DFT results

* CsCl-type CsI, on the r2SCAN+rVV10 structure: HSE06 calculated E_gap 4.96 eV [lab value: band gap 6.2 eV]